{"compound": "Sr5Au2O8", "space_group": "#139", "method": "r2SCAN", "root-mean-square displacement of Sr along one axis at 298 K [Å]": 0.090, "root-mean-square displacement of Au along one axis at 298 K [Å]": 0.070, "root-mean-square displacement of O along one axis at 298 K [Å]": 0.091}
{"compound": "Cd2ZnTe2Se", "space_group": "#36", "system": "free holes", "method": "HSE06 + SOC", "300 K Seebeck coefficient when doped to 1e+18 carriers per cubic centimeter [μV/K]": 403, "300 K Seebeck coefficient when doped to 1e+19 carriers per cubic centimeter [μV/K]": 222, "300 K Seebeck coefficient when doped to 1e+20 carriers per cubic centimeter [μV/K]": 109, "300 K Seebeck coefficient when doped to 1e+21 carriers per cubic centimeter [μV/K]": 32}
{"compound": "SrCrO4", "space_group": "#14", "method": "HSE06", "electronic contribution to the dielectric constant": 3.25, "index of refraction": 1.80, "birefringence": 0.071, "below-bandgap Fresnel reflectance": 0.082, "electronic polarizability volume [Å³ per formula unit]": 8.79, "measured": "refractive index 2.01"}
{"compound": "Mo2Se3S", "space_group": "#187", "system": "calculated at 600 K", "method": "r²SCAN+rVV10", "median vg of heat-carrying phonons along the κ_max direction [km/s]": 2.7, "median lifetime of heat-carrying phonons along the direction of highest thermal conductivity [ps]": 16}
{"compound": "Al2GeSe", "space_group": "#122", "method": "HSE06 + SOC", "σaa/τ at zero doping and T = 900 K [×10¹⁸ per Ω m s]": 0.00020, "relaxation-time-normalized electrical conductivity of the undoped crystal parallel to the c axis at 900 K [×10¹⁸ per Ω m s]": 0.00019}
{"compound": "Sr2LaCu2GaO7", "space_group": "#46", "system": "calculated at 600 K", "method": "r2SCAN", "phonon frequency below which 50% of the heat is carried [1/cm]": 62, "phonon frequency below which 90% of the heat is carried [1/cm]": 429}
{"compound": "Co(VO)2(PO4)2", "space_group": "#14", "method": "r²SCAN+U", "P–O nearest-neighbor distance [Å]": 1.52, "V–O nearest-neighbor distance [Å]": 1.65, "Co–O nearest-neighbor distance [Å]": 2.06}
{"compound": "WMoSe4", "space_group": "#187", "method": "r²SCAN and r²SCAN+rVV10", "static dielectric constant": 12.5}
{"compound": "Cu3TeS3Cl", "space_group": "#160", "method": "r2SCAN", "highest lattice vibrational frequency [1/cm]": 363, "maximum longitudinal phonon frequency at the Gamma point [1/cm]": 354, "average phonon frequency [1/cm]": 169, "Debye temp. (from avg. phonon frequency) [K]": 325, "largest phonon band gap [1/cm]": 29, "energy of zero-point lattice vibrations [meV atom⁻¹]": 31.5}
{"compound": "monoclinic double perovskite Sr2HoNbO6", "method": "r2SCAN", "main Raman peak position [1/cm]": 788, "integrated intensity of the strongest Raman line as a percentage of the total": 34, "scattering efficiency of the strongest Raman line [×10⁻⁹ per cm per sr]": 110, "Raman efficiency summed over all modes [×10⁻⁹ per cm per sr]": 340, "average electronic dielectric constant": 4.25}
{"compound": "Zr2Pd2CuAgIn2", "space_group": "#115", "method": "r2SCAN", "maximum phonon energy [meV]": 26}
{"compound": "TiFeIrAl", "space_group": "#216", "method": "r2SCAN", "remark": "without LO-TO splitting", "highest Γ-point phonon frequency [1/cm]": 345}
{"compound": "MgAgAs-type TmAuSn", "method": "r²SCAN + SOC", "remark": "The undoped crystal's own electrons and holes change the coefficient by 10 μV/K or more up to 10²⁰ per cm³ at 300 K, up to 10²⁰ at 600 K and up to 10²⁰ at 900 K, and the second set's often at heavier doping and lower temperature too. Those values, of which some even have their sign reversed, hang on the overlap, and on giving electrons and holes the same relaxation time. r2SCAN can close a real gap. In the DFT code and without spin-orbit coupling, HSE06 gives these bands a gap of 0.19 eV", "ni at 300 K [per cm³]": 4.4e+19, "ni at 600 K [per cm³]": 7.9e+19, "ni at 900 K [per cm³]": 1.3e+20}
{"compound": "BaSrW2O8", "space_group": "I-4m2", "method": "r2SCAN", "largest electro-optic tensor element rij [pm/V]": 0.31, "maximum n³r [pm/V]": 1.48, "largest n³r divided by the dielectric constant along the field [pm/V]": 0.21}
{"compound": "ZnGa2O4 spinel", "method": "r2SCAN", "average linear TEC at T = 1000 K [10⁻⁶/K]": 8.8, "average linear TEC at T = 1300 K [10⁻⁶/K]": 8.9}
{"compound": "CaAs", "space_group": "#189", "system": "negative charge carriers (e⁻)", "method": "HSE06 + SOC", "(PF/τ)_max (300 K) [×10¹⁰ W/(m K² s)]": 17, "(PF/τ)_max (600 K) [×10¹⁰ W/(m K² s)]": 54, "(PF/τ)_max (900 K) [×10¹⁰ W/(m K² s)]": 100}
{"compound": "HfNi2Si2", "space_group": "#139", "method": "PBEsol + SOC", "maximum phonon energy [meV]": 64}
{"compound": "BaNbO3", "space_group": "#194", "system": "free holes", "method": "HSE06 + SOC", "900 K Seebeck coefficient when doped to 1e+18 carriers per cubic centimeter [μV/K]": 315, "900 K Seebeck coefficient when doped to 1e+19 carriers per cubic centimeter [μV/K]": 470, "900 K Seebeck coefficient when doped to 1e+20 carriers per cubic centimeter [μV/K]": 288, "900 K Seebeck coefficient when doped to 1e+21 carriers per cubic centimeter [μV/K]": 109}
{"compound": "Al2SbP", "space_group": "#122", "system": "negative charge carriers (e⁻)", "method": "r²SCAN + SOC", "600 K Seebeck coefficient when doped to 1e+18 carriers per cubic centimeter [μV/K]": -561, "600 K Seebeck coefficient when doped to 1e+19 carriers per cubic centimeter [μV/K]": -364, "600 K Seebeck coefficient when doped to 1e+20 carriers per cubic centimeter [μV/K]": -181, "600 K Seebeck coefficient when doped to 1e+21 carriers per cubic centimeter [μV/K]": -60}
{"compound": "Cu2CdGeSe4", "space_group": "Pmn21", "system": "at 300 K", "method": "r2SCAN", "lattice thermal conductivity along the a axis [W/(m K)]": 3.8, "κ_lat (b axis) [W/(m K)]": 3.0, "lattice thermal conductivity along [001] [W/(m K)]": 3.8}
{"compound": "Gd3CuSnS7", "space_group": "#173", "method": "r2SCAN", "Gd c-axis RMS displacement at 298 K [Å]": 0.106, "rms vibrational amplitude of gadolinium in a direction perpendicular to c at 298 K [Å]": 0.095, "Cu c-axis RMS displacement at 298 K [Å]": 0.170, "rms vibrational amplitude of copper in a direction perpendicular to c at 298 K [Å]": 0.096, "Sn c-axis RMS displacement at 298 K [Å]": 0.079, "rms vibrational amplitude of tin in a direction perpendicular to c at 298 K [Å]": 0.099}
{"compound": "tetragonal LaOF", "method": "r2SCAN", "electronic contribution to the dielectric constant": 3.38, "lattice contribution to the permittivity ε_latt": 10.8, "index of refraction": 1.84, "birefringence": 0.109, "below-bandgap Fresnel reflectance": 0.087, "electronic polarizability volume [Å³ per formula unit]": 5.11}
{"compound": "GaAl3O6", "space_group": "#2", "system": "negative charge carriers (e⁻)", "method": "HSE06 + SOC", "600 K Seebeck coefficient when doped to 1e+18 carriers per cubic centimeter [μV/K]": -456, "600 K Seebeck coefficient when doped to 1e+19 carriers per cubic centimeter [μV/K]": -262, "600 K Seebeck coefficient when doped to 1e+20 carriers per cubic centimeter [μV/K]": -99}
{"compound": "MgHgSe2", "space_group": "#160", "method": "r²SCAN+rVV10 and r²SCAN", "elastic tensor component C11 [GPa]": 77.3, "elastic tensor component C12 [GPa]": 43.3, "elastic tensor component C13 [GPa]": 36.6, "elastic tensor component C33 [GPa]": 76.9, "elastic tensor component C44 [GPa]": 12.4, "elastic tensor component C14 [GPa]": -6.5}